Calculated properties

Calculations on substitutional tungsten on the vanadium site (site 4 of 4) in RhV₁₅ (No. 221) (1 out of 30) with PET-MAD-S 1.6 (machine-learned potential) yield a substitution energy E_sub of 0.0 eV.

Calculations on the (11-20) surface of RbNaPb2As2 (P3m1) (10.7 Å film) with DFT-PBEsol yield an ionization potential (IP) of 3.4 eV.

Calculations on CsLiCdTe2 (I-4m2) with DFT (LDA) yield a cell volume per atom of 31 Å^3/atom.

Calculations on a neutral vacancy on the yttrium sublattice in O₁₂Y₆Zr (No. 148) (pure-element reservoirs, 38-atom supercell) with DFT-r2SCAN yield a defect formation energy of 12.9 eV.

With DFT-r2SCAN, we obtain for AgTi₂ (No. 139) a D(E) averaged from about 0.4 eV below to about 0.4 eV above E_F of 0.735 states/eV per atom.

Experiment gives PtU (phase not stated) a saturation moment per atom of 0.25 μB. With DFT (LDA), we obtain for PtU (No. 166) a magnetization M of 0.0 μB/atom.

Calculations on CdHgMgS₄Zn (No. 6) with DFT-HSE06 yield a cell volume per atom of 23 Å^3/atom.

With DFT-r2SCAN, we obtain for a neutral Cu interstitial in In8N5P3 (Pm) (32-atom cell) a maximum displacement of a host atom from its unrelaxed position of 0.178 Å.

Calculations on substitutional cadmium on the zinc site in Mg₂Sb₂Zn (No. 156) (1 out of 9) with DFT-r2SCAN yield an a-axis lattice constant of 4.451 Å, a lattice parameter c of 7.260 Å, a mean dopant–neighbour distance over the 7 closest atoms of 3.035 Å and a relative variation of the volume per atom of 0.787 %.

With HSE12, we obtain for the (11-20) surface plane of As₃Cd₂KZn₂ (No. 166) (4.2 Å thick film) (remark: doubtful: it includes the strain energy of another functional's geometry) an E_surf of 0.4 J/m2.

Calculations on the (100) surface plane of Cl₅Cs₂FIr (No. 107) (3.6 Å thick film) with DFT-r2SCAN yield an E_surf of 0.1 J/m2.

With MACE-MPA-0 (machine-learned potential), we obtain for CHfNbSn (No. 164) a compression modulus of 171 GPa.

With DFT-r2SCAN, we obtain for O₈Si₃Ti (No. 47) a theoretical maximum bandgap in the neighbourhood of the Fermi energy of 1.489 eV and a theoretical gap between the highest occupied and lowest unoccupied levels of 1.489 eV.

With DFT (LDA), we obtain for a neutral vacancy on the silver sublattice in AgCu₉ (No. 65) (supercell of 50 atoms) a D(E) averaged from about 0.4 eV below to about 0.4 eV above E_F of 0.285 states/eV per atom.

Calculations on a film, in (110) orientation, of Cu₂GdIn (around 9 angstroms thick, outermost gadolinium swapped out for lutetium) with DFT-HSE06 yield a theoretical band-gap energy of 0.0 eV.

With SevenNet-l3i5 (machine-learned potential), we obtain for a neutral gallium self-interstitial in As₂GaIn₃P₂ (No. 42) (pure-element reservoirs, 32-atom supercell) a defect formation energy of 1.9 eV.